## indium(III) oxide (C2/m, No. 12)
HSE06@PBE results
theoretical band gap: 2.21 eV
experiment: In2O3 (cubic bixbyite, Ia-3): optical gap 3.75 eV